First-principles data

reaction Ru(C2H5)Cp(CO)2* + O* → Ru(C2H5)Cp(CO)* + CO2* on Ru(0001) precovered with 7.5 O per nm², 1.59 nm² cell | harmonic transition-state theory on rev-vdW-DF2 (remark: this method missed its lab check on clean surfaces' barriers; an adsorbed state may be short-lived; the barrier may be too low, as DFT didn't follow the whole path; may be too fast, as any rise to the separated fragments isn't counted) | lg(kf/s⁻¹) at 200 °C, site-normalised, unit coverages -3.3 | lg(kf/s⁻¹) at 300 °C, site-normalised, unit coverages -0.4 | lg(kf/s⁻¹) at 400 °C, site-normalised, unit coverages 1.7